Calculated properties

formula & functional & remark & bulk static dielectric constant of the film material along the film normal & bulk-crystal electronic permittivity of the film material in the film's out-of-plane direction \\
\hline
LaOF(001) (P4/nmm) on Au(100) (Fm-3m) & r²SCAN+rVV10 & this method missed its lab check & 10.7 & 3.15 \\
Pca21 HfO2(110) on Fm-3m Pd(111) & r²SCAN+rVV10 & this method missed its lab check & 20.6 & 4.78 \\
BaZrO$_{3}$(110) (Pm-3m) on NiSi$_{2}$(110) (Fm-3m) & r²SCAN+rVV10 & this method missed its lab check & 50.1 & 4.51 \\
BN(110) (F-43m) on Fe(110) (Im-3m) & r²SCAN+rVV10 & this method missed its lab check & 6.94 & 4.47 \\
Fm-3m HfO2(110), distorted by relaxation, on Im-3m Fe(110) & r²SCAN+rVV10 & this method missed its lab check & 31.9 & 4.93 \\